Calculated properties

crystal; space group; case; method; remark; result
AgAsO3; Fd-3m; -; r2SCAN; -; formation energy per atom -0.92 eV per atom
Ge2Si13Ti33; No. 97; V_{Ti}[0], Ti-rich; r2SCAN; -; E_form 0.13 eV
Ta4Co8Ga3Al; Pm-3m; -; r2SCAN; -; "modulus of rigidity (G) 111 GPa; modulus of elasticity in tension 284 GPa"
titanium tungsten carbide Ti3W10C13; No. 174; -; r2SCAN; the magnetic order is undecided; magnetization M 0.00 μ_B/atom
lutetium vanadium sulfide LuV6S8; No. 10; -; r2SCAN; -; "modulus of rigidity (G) 56 GPa; modulus of elasticity in tension 136 GPa"
titanium niobium oxide Ti3Nb2O10; No. 136; -; r2SCAN+U; -; formation energy per atom -3.15 eV per atom
BiMg3Al5Te9; P1; -; r2SCAN+rVV10; -; modulus of elasticity in tension 42 GPa
La15Cu16GaO48; Cm; -; r2SCAN+U; -; "modulus of rigidity (G) 75 GPa; modulus of elasticity in tension 194 GPa"
silver tantalum oxide Ag5Ta4O12; No. 216; (210) face; r2SCAN; perhaps lowered by a distortion; γ_surf 0.73 J/m²
B9C2N9; No. 6; -; r2SCAN+rVV10; -; magnetization M 0.00 μ_B/atom
intermetallic NbNi6Be; No. 221; (100) face; r2SCAN; -; γ_surf 2.52 J/m²
indium zirconium nitride InZr2N2; No. 129; -; r2SCAN; -; bulk elastic modulus 127 GPa
alpha-Na3PO4; P-421c; -; HSE06; -; computed E_g 6.18 eV
Hg3As4O12I2; C2/c; (001) surface; r2SCAN+rVV10; -; E_vac − E_VBM 6.84 eV
intermetallic NiIr3; No. 139; -; r2SCAN; -; minimum anti-site pair energy -0.06 eV
CuNbMo2S6; Pnma; (100) surface, against: TiO2; band alignment (HSE06, as a correction to r2SCAN+rVV10); -; "CBO with respect to rutile TiO2 (HSE06, lowest-energy surface) 1.37 eV; energy barrier for hole transfer from rutile-phase TiO2 calculated with HSE06 -3.77 eV; min(CBO, VBO) with respect to rutile TiO2 (HSE06) -3.77 eV"
niobium molybdenum carbide Nb2Mo4C5; No. 12; (131) face; r2SCAN; -; work function φ 4.05 eV
rubidium magnesium tungsten nitride RbMgWN3; No. 63; (101) face; r2SCAN+rVV10; -; γ_surf 1.05 J/m²
GdZr6NbO16; P1; -; r2SCAN; -; mean atomic volume 11.9 Å³/atom
cesium terbium mercury selenide CsTbHgSe3; No. 63; -; HSE06; 4f levels left out; "computed smallest direct gap 2.33 eV; computed E_g^SOC 2.23 eV"
copper titanium oxide CuTi11O24; No. 21; -; r2SCAN+U; -; bulk elastic modulus 186 GPa
Nd2(C2H10N2)(SO4)4; No. 2; -; r2SCAN+D4; -; "calculated density 3.29 g/cm^3; energy relative to competing phases 51 meV atom⁻¹"
BeLaMgN4P; No. 1; gap: HSE06, wavelength: 589, thickness: 500; r2SCAN with independent particles and HSE06's gap; -; "spread of the absorption onset energy E_onset between polarisations 0.12 eV; optical absorption coefficient α at 589 nm 0.00 per μm; photovoltaic efficiency limit for an absorber thickness of 500 nm 0.1 %; IPA optical dielectric constant 5.03; V-number 25.6"
half-Heusler AsIrTi; -; -; HSE06; -; "computed smallest direct gap 1.66 eV; calculated density 10.31 g/cm^3; energy relative to competing phases -137 meV atom⁻¹"
Ru7Nb3O20; P2/c; -; r2SCAN; -; mean atomic volume 10.8 Å³/atom
intermetallic Yb6Cu22Zn; No. 160; -; r2SCAN; -; bulk elastic modulus 95 GPa
SbTe5; No. 20; -; r2SCAN+D4; -; formation energy per atom -0.01 eV per atom
Ba2TaVO6; I4/mmm; -; PBE0; -; magnetization M 0.00 μ_B/atom
cubic AsGa; -; -; the study of doping limits (r2SCAN, against HSE06's band edges); -; "p-type doping limit above the VBM -0.92 eV; upper limit of the Fermi level under n-type doping, measured down from the CBM -0.34 eV"
Al2Te2S; Cc; -; r2SCAN+rVV10; -; magnetization M 0.00 μ_B/atom
BaLa2N40Si28; No. 1; -; r2SCAN; -; mean atomic volume 12.0 Å³/atom
nickel copper carbide NiCuC; No. 164; -; r2SCAN; -; formation energy per atom 0.23 eV per atom